Calculated properties

Within r2SCAN meta-GGA, the Mg_Hf-F_i complex in monoclinic hafnia (remark: Mg_Hf–F_i(-1) can rearrange into a lower defect; Mg_Hf–F_i can rearrange into a lower defect; F_i can rearrange into a lower defect) is found to have an association energy (positive means attraction) for Mg_Hf (q = 0) + F_i (q = -1) → (Mg_Hf-F_i) (q = -1) of 1.62 eV.